First-principles data

Q: What does r2SCAN give for an O atom (bonded to 2 In and 1 Zn; 1.97 Å from the defect) at interstitial H (charge -1; as a hydroxyl; nearest metals Zn at 2.3 Å, Zn at 2.6 Å, In at 2.9 Å, In at 3.0 Å and In at 3.3 Å) in a-InGaZnO4 (low density, 5.24 g/cc) (remark: such values missed their lab check; a learned potential made the glass; metals trap two of the electrons, and in HSE06 such forms are almost never as stable as charge +1)?
A: The ¹⁷O quadrupole coupling C_Q (eQV_zz/h) is 3.05 MHz and the electric field gradient asymmetry parameter is 0.13.